Computed values

Σ7 (321) symmetric tilt boundary about [-111] in CsCl-type RuAl with cobalt in place of aluminum, 3.0 solutes per nm² of boundary | LDA + Landauer transport (remark: the same calculation in r2SCAN missed its lab check on pure metals' clean boundaries; what a magnetic solute adds depends strongly on the functional; may not be converged) | specific resistance of one spin channel alone (spin up): 2.11 fΩ m² | specific resistance of one spin channel alone (spin down): 2.16 fΩ m²
Ru at the Σ17 (410)[001] symmetric tilt CSL boundary in fcc Cu, on Cu sites, solute coverage 3.79 atoms/nm² | LDA + Landauer transport (remark: the same calculation in r2SCAN missed its lab check on pure metals' clean boundaries; what a magnetic solute adds depends strongly on the functional; the functionals differ on the solute's moment; may not be converged; its magnetic state is unsure) | specific resistance of one spin channel alone (spin up): 1.07 fΩ m² | specific resistance of one spin channel alone (spin down): 1.07 fΩ m²
Co on the Si site at the (101) twin boundary in MnP-type NiSi, 0.99 solutes per nm² of boundary | PBEsol + Landauer transport (remark: the same calculation in r2SCAN missed its lab check on pure metals' clean boundaries; a lower structure may exist; what a magnetic solute adds depends strongly on the functional; may not be converged) | specific resistance of one spin channel alone (spin up): 4.44 fΩ m² | specific resistance of one spin channel alone (spin down): 4.68 fΩ m²
Co at the Σ3 (112)[1-10] symmetric tilt grain boundary in fcc Ir, substituting for Ir, 5.52 solute atoms per nm² | PBEsol + Landauer transport (remark: the same calculation in r2SCAN missed its lab check on pure metals' clean boundaries; the functionals differ widely on the added resistance; what a magnetic solute adds depends strongly on the functional; may not be converged) | specific resistance of one spin channel alone (spin up): 1.38 fΩ m² | specific resistance of one spin channel alone (spin down): 1.24 fΩ m²
Mn-decorated bcc Mo Σ11(332)[1-10] symmetric tilt GB, on Mo sites, solute coverage 1.07 atoms/nm² | LDA + Landauer transport (remark: the same calculation in r2SCAN missed its lab check on pure metals' clean boundaries; what a magnetic solute adds depends strongly on the functional; the functionals differ on the solute's moment; may not be converged; its magnetic state is unsure) | specific resistance of one spin channel alone (spin up): 1.68 fΩ m² | specific resistance of one spin channel alone (spin down): 1.68 fΩ m²
nickel at the symmetric [-111] tilt boundary Σ7 (321) of fcc rhodium, on Rh sites, solute coverage 1.23 atoms/nm² | PBEsol + Landauer transport (remark: the same calculation in r2SCAN missed its lab check on pure metals' clean boundaries; what a magnetic solute adds depends strongly on the functional; the functionals differ on the solute's moment; may not be converged; its magnetic state is unsure) | specific resistance of one spin channel alone (spin up): 0.990 fΩ m² | specific resistance of one spin channel alone (spin down): 0.990 fΩ m²
Mn substituting for Ti at the (113) twin boundary in C54 TiSi2, 2.79 solute atoms nm⁻², cell setting with a shortest and c longest | PBEsol + Landauer transport (remark: the same calculation in r2SCAN missed its lab check on pure metals' clean boundaries; what a magnetic solute adds depends strongly on the functional; the functionals differ on the solute's moment; may not be converged; its magnetic state is unsure) | specific resistance of one spin channel alone (spin up): 4.23 fΩ m² | specific resistance of one spin channel alone (spin down): 4.23 fΩ m²
the (10-15)[1-210] symmetric tilt grain boundary in hcp Ti | PBEsol + Landauer transport (remark: the same calculation in r2SCAN missed its lab check; its magnetic state is unsure) | specific resistance of one spin channel alone (spin up): 3.85 fΩ m² | specific resistance of one spin channel alone (spin down): 3.85 fΩ m²